[DFT-r2SCAN] O vacancy with added NH near the interface of Al2O3 on As-terminated In0.5Ga0.5As(001), 1.0 Å into the amorphous Al2O3 from interface 1, the upper As-terminated (001) face of In0.5Ga0.5As against Al2O3 (remark: one site in one model; includes a wider rearrangement of the stack; not checked against measurements): passivation reaction energy (exothermic negative), exchanging atoms with N2 and H2 gas molecules, Fermi level at mid-gap of In0.5Ga0.5As = -2.22 eV, passivation reaction energy (negative if exothermic) from NH3, releasing H2 (Fermi level at mid-gap of In0.5Ga0.5As) = -1.23 eV
[DFT-r2SCAN] ordered Sc0.125Al0.875N in Cm, interstitial tantalum, an ordered alloy (remark: the spin is unsure; a lower state may be missing): number of unpaired electrons in the -1 charge state = 0.0